DFT results

hexagonal molybdenum dihydride (MoH2) (space group P6_3mc, hexagonal) by linear response in PBEsol → dimensionless e-ph coupling constant 0.43
monoclinic Li5AgAs2 (space group Pm, monoclinic) by HSE06 hybrid DFT → ΔHf -0.7 eV atom⁻¹